Calculated properties

Crystal & Space group & System & Functional & Smallest principal value of ħω_p [eV] & Reflectance at 633 nm [%] & −Re(ε)/Im(ε) at a wavelength of 633 nm & Perceptual lightness L* & a* value & CIELAB b* \\
\hline
Sr$_{6}$PdCd$_{2}$ & P$\bar{6}$2m & wavelength: 633, thickness: 10 & DFT-PBEsol & 2.29 & 68 & 1.14 & 84 & -1 & 13 \\
Zr4PdZn & Cmmm & wavelength: 633, thickness: 10 & DFT-PBE & 2.83 & 59 & 0.05 & 83 & -4 & 3 \\